Simulation summary

DFT (PBEsol) gives Pb2MgSeTe2 [I4/mmm] a lowest optical phonon at the zone centre (negative if imaginary) of -124.4 cm⁻¹.
DFT (PBEsol) gives Al4CO4 [Cmc21] (+4.5% shear strain between [010] and [100]) an electron effective mass of 0.38 m_e.
HSE06 hybrid DFT gives Ba5AgZn4 intermetallic [P4/mmm] a density of states within about 0.2 eV of the Fermi level of 0.803 states/eV per atom, a shear modulus (Hill average) of 12.92 GPa, a Young's modulus (Hill average) of 31.97 GPa, an elastic constant C11 of 34.64 GPa, an elastic constant C12 of 12.33 GPa and an elastic constant C13 of 14.15 GPa.
HSE06 hybrid DFT predicts that ordered Sn0.4Si0.2Ge0.4 [R3m] (remark: doubtful) has a computed smallest direct gap of 0.386 eV.
r2SCAN meta-GGA gives ZrV2CrC4 [R3m] a density of states within about 0.2 eV of the Fermi level of 0.379 states/eV per atom, a spin polarisation near the Fermi level of 3.77 % and a largest spin moment on one atom of 2.243 μB.
r2SCAN meta-GGA gives L12 Ni3Ge a computed band gap of 0.0 eV.
DFT (PBEsol) gives TaTi3P4 (tantalum titanium phosphide) [C2] (at 4 GPa) a volume of 15 Å³/atom.
r2SCAN meta-GGA gives CoPdO3 (cobalt palladium oxide) [R-3] a lattice constant a of 4.968 Å, a lattice constant c of 13.86 Å, a density of 7.176 g/cm³ and a mean distance to the nearest neighbour of 1.926 Å.